ordered CdSe0.125Te0.875 (Pmm2, #25) by r2SCAN+D4+SOC => calculated smallest direct gap 0.822 eV
HgMg2Zn2STe4 (P1), on the lattice of HgZn2Cd2STe4 by HSE => calculated smallest direct gap 1.838 eV
Rb2AuCuTe2 (C2/m, #12) by HSE => calculated smallest direct gap 2.391 eV
tin monoxide (Pca21, #29), +1.5% strain applied along the [100] axis by DSH => calculated smallest direct gap 2.920 eV, median energy of optical transitions 5.371 eV; vs observed: unstrained SnO (P4/nmm): smallest direct gap 2.27 eV
C6H10Cl4N4Pt (P-1, #2) by HSE06+D3 => calculated smallest direct gap 4.002 eV
AgCuCdSiSe4 (I-4, #82) by vdW-DF3-opt1 => calculated smallest direct gap 0.176 eV
Li5PSe (P4/mmm, #123), with the lattice vectors of Li5PS by MS2 => calculated smallest direct gap 2.564 eV
Cs2AuBi (Cmcm, #63), under biaxial strain of +1.5% in the (001) plane by DD-RSH-CAM => calculated smallest direct gap 1.400 eV
HfRe2S3Se2Te (Cm, #8), -2.4% biaxial strain in (001), no Poisson relaxation by optB88-vdW => calculated smallest direct gap 0.923 eV
Ca3BeN2O (P4/mmm, #123) by HISS => calculated smallest direct gap 3.016 eV, directionally averaged hole effective mass (harmonic mean) 0.746 m_e, G_VRH 51.52 GPa, isotropic Young's modulus in the Voigt–Reuss–Hill (VRH) scheme 132.4 GPa, second-order elastic constant C11 203.6 GPa, second-order elastic constant C12 40.80 GPa
Pb2SnTiO6 (Fm-3m, #225), +2.25% biaxial strain in (001), no Poisson relaxation by HSE => calculated smallest direct gap 3.470 eV
ordered Ba0.25Ca0.75MgPH (I4mm, #107) by r2SCAN50 => calculated smallest direct gap 3.962 eV